Computed values

The (0001) surface of hexagonal NbNi$_3$ intermetallic (P6$_3$/mmc) (slab thickness = 4.3 Å) was studied in r²SCAN+rVV10, where its density of states within about 0.2 eV of the Fermi level equals 0.470 states/eV per atom.
The (010) surface of TiMo8 (C2/m) (6.6 Å film) was studied in DFT (r2SCAN), where its density of states within about 0.2 eV of the Fermi level equals 0.970 states/eV per atom.
The (010) surface of orthorhombic MgZn$_6$Ga$_2$ intermetallic (Immm) (slab thickness = 14.9 Å) was studied in DFT (r2SCAN), where its density of states within about 0.2 eV of the Fermi level equals 0.278 states/eV per atom.
Within BEEF-vdW, ZrTa2N (P4/nmm) is found to have a density of states within about 0.2 eV of the Fermi level of 0.660 states/eV per atom.